Crystal	Space group	System	Theory	Result
C-type dysprosium(III) oxide	-	Se_{O}	r2SCAN meta-GGA	Bader charge of the Se atom (defect charge +6) 1.90 e; Bader charge of the Se atom (defect charge +4) 0.79 e; Bader charge of the Se atom (defect charge +2) -0.31 e; Bader charge of the Se atom (defect charge 0) -1.23 e; Bader charge of the Se atom (defect charge -1) -1.25 e
rhombohedral YOF	R-3m	Se on O's site	r2SCAN meta-GGA	Bader charge of the Se atom (defect charge -3) -1.25 e; Bader charge of the Se atom (defect charge -4) -1.27 e